DFT results

In the lab, BaGe2 (Pnma) shows a band gap of 1.0 eV (orthorhombic). According to HSE06, orthorhombic BaGe₂ has a theoretical widest gap near the Fermi level of 1.110 eV and a theoretical gap between filled and empty levels of 1.110 eV.

In experiments on InS (Pnnm), the band gap is 2.07 eV (orthorhombic, 4.2 K). At the HSE06 level, orthorhombic InS (remark: doubtful: it relaxed to a cell whose proportions differ from the given one's by over 8%) shows a theoretical widest gap near the Fermi level of 2.666 eV and a theoretical gap between filled and empty levels of 2.666 eV.

According to HSE06+D3(BJ), AgAuS (P21/m) has a theoretical widest gap near the Fermi level of 1.277 eV and a theoretical gap between filled and empty levels of 1.277 eV.

According to HSE06, Cd substituting for Hg in HgZn3S3Te (Cm) (1 in 4) has a theoretical widest gap near the Fermi level of 0.934 eV and a theoretical gap between filled and empty levels of 0.934 eV.

According to DD-r²SCANH, a zinc atom occupying a thallium lattice site in NaSr₂TlCl₆ (R3, rhombohedral) (1-in-4 replacement) (remark: doubtful) has a theoretical widest gap near the Fermi level of 3.603 eV.

When undoped ZnSiAs2 (chalcopyrite, I-42d) is measured, the band gap is 1.7 eV (300 K, direct). According to N12, a niobium atom occupying a zinc lattice site in chalcopyrite ZnSiAs₂ (25% Nb doping) has a theoretical widest gap near the Fermi level of 0.520 eV and a theoretical gap between filled and empty levels of 0.000 eV.

According to r2SCAN, a germanium atom occupying a nitrogen lattice site in PtN₂ (Pa3̄, cubic) (1-in-16 replacement) (remark: doubtful: the moment doesn't fit the electron count, so bands are partly filled on this k-mesh) has a theoretical widest gap near the Fermi level of 0.400 eV and a theoretical gap between filled and empty levels of 0.000 eV.

According to HSE06, a hydrogen atom occupying an oxygen lattice site in scheelite-type SrMoO₄ (I4₁/a, tetragonal) (2.5% H doping) has a theoretical widest gap near the Fermi level of 2.946 eV, a theoretical gap between filled and empty levels of 2.243 eV and a net spin moment of the cell of 1 μB.

According to HSE06, NaBH₃ (P1̄, triclinic) has a theoretical widest gap near the Fermi level of 5.866 eV and a theoretical gap between filled and empty levels of 5.866 eV.

At the HSE06 level, a neutral In-on-Sc antisite (site 2 of 3) in YSc6InN8 (P4/mmm) (32-atom cell) (remark: doubtful) shows a theoretical widest gap near the Fermi level of 1.311 eV.

According to HSE06, a neutral missing hydrogen atom (site 1 of 2) in H₃CuZnO₃Cl (P2₁/m, monoclinic) (36 atoms/cell) (remark: doubtful) has a theoretical widest gap near the Fermi level of 1.540 eV.

According to HSE06, an antimony atom occupying a bismuth lattice site in rhombohedral perovskite BiAlO₃ (7.14% Sb doping) has a theoretical widest gap near the Fermi level of 4.096 eV and a theoretical gap between filled and empty levels of 4.096 eV.